r2SCAN run on spinel Mg2GeO4 finished: ρ_calc = 4.39 g/cm3, decomposition energy ΔEd (compound minus competing phases) = -20 meV atom⁻¹, energy of cohesion = 5.22 eV/atom [measured: density = 4.389 g/cm³ (spinel, single crystal, 298 K)]
r2SCAN run on Ga3Pt4Co5 (space group C2/m) finished: largest local moment = 1.85 μ_B, saturation magnetic polarisation Js = 0.61 T, absolute spin polarisation at the Fermi level = 54 %, energy gain of the FM state over the most stable alternative spin configuration = 17 meV per magnetic atom
HSE06 run on Ca2P2Se6 (space group R-3) finished: E_form = -1.0 eV/atom
PBEsol run on Pd4Zn3Si (space group P4/mmm) finished: shear modulus of elasticity = 29 GPa, Young modulus = 82 GPa
r2SCAN run on Nb8NaC6As4 (space group P2/m) finished: E_form = -0.6 eV/atom
r2SCAN run on Ta3Ba4LiN8 (space group P21/c) finished: ρ_calc = 6.93 g/cm3, decomposition energy ΔEd (compound minus competing phases) = 50 meV atom⁻¹, energy of cohesion = 5.75 eV/atom
PBEsol run on SrHfZrOs3PtAl2 (space group Pmmn) finished: E_form = -0.6 eV/atom
r2SCAN+rVV10 run on SbP2 (space group P2/m) finished: atomic volume = 24 Å³ per atom
learned potential, on a structure that it relaxed and DFT didn't run on VTiTe2 (space group P-3m1), (10-11) surface, slab: large finished: machine-learning force field (MLFF) adsorption energy ΔE_ads of H at a geometry relaxed only with the MLFF = -0.33 eV
RPBE run on Zr4N5H (space group I4), (130) surface finished: ΔE_N (RPBE) = 0.61 eV
r2SCAN run on Re25Mg4 (space group I-43m) finished: E_form = 0.0 eV/atom
r2SCAN+rVV10 run on TaLuPb2O6 (space group Pnma) finished: ρ_calc = 9.99 g/cm3, decomposition energy ΔEd (compound minus competing phases) = 12 meV atom⁻¹, energy of cohesion = 6.27 eV/atom
r2SCAN run on Pd6IrCo2 (space group P-3m1) finished: calculated VBM–CBM gap = 0.0 eV
r2SCAN run on InSc3N4 (space group Pm-3m) finished: total magnetic moment per atom = 0.0 Bohr magnetons per atom
r2SCAN+rVV10 run on W2Ta2O11 (space group C2/m) finished: total magnetic moment per atom = 0.0 Bohr magnetons per atom
r2SCAN run on TlCu14In7Ga6O28 (space group P-3), temperature: 300, carriers: electrons, doping: 19 finished: electron mobility μe at room temperature along the second-highest-mobility axis (AMSET) = 97 cm2/V·s, relative contribution of polar optical phonons to electron scattering in the pure crystal at room temperature = 92 %, electron POP scattering rate at room temperature (undoped crystal) = 33.4 per ps, electron drift mobility μ computed using AMSET at a carrier density of 10¹⁹ cm⁻³ and 300 K = 65 cm2/V·s, electrical conductivity σ calculated with AMSET for 10¹⁹ cm⁻³ electron doping at room temperature = 105 S/cm, peak n-type thermoelectric power factor S²σ at room temperature along the most favorable axis, from AMSET = 5.3 μW/(cm K²)
r2SCAN+rVV10 run on Cu12Ni8CsTe4 (space group P4/mmm) finished: bulk elastic modulus = 48 GPa
r2SCAN run on Os2WNb5 (space group P3121), O(i) center finished: O binding energy (one added atom) = 1.33 eV, ΔV_rel(O_i) = 8.3 Å3, change in the cell's net magnetic moment due to a single oxygen interstitial = 0.00 μ_B
r2SCAN+rVV10 run on BeCdSe2 (space group Pna21) finished: Wulff shape flatness = 1.02, mean surface energy of the equilibrium morphology = 0.58 J m-2, 5 nm particle formation energy = -0.711 eV/atom
r2SCAN+rVV10 run on fergusonite NbLaO4, (010) surface finished: IP = 7.2 eV
r2SCAN+rVV10 run on Cu6AgCa7O12Cl4 (space group P1) finished: elongation ratio of the Wulff shape = 1.09, Wulff shape flatness = 3.57, Wulff area fraction of the main facet family = 65 %, mean surface energy of the equilibrium morphology = 0.54 J m-2, 5 nm particle formation energy = -1.865 eV/atom, degree of sphericity of the equilibrium crystal habit = 0.68
r2SCANh run on ScB3C3 (space group P-62m) finished: calculated VBM–CBM gap = 0.8 eV
r2SCAN+rVV10 run on LiAlC (space group F-43m) finished: calculated minimum direct energy gap = 3.85 eV
a fit to the RPA's screening (on r2SCAN's bands) run on AlLaSi2S6 (space group R3) finished: inverse screening length μ = 1.24 Å⁻¹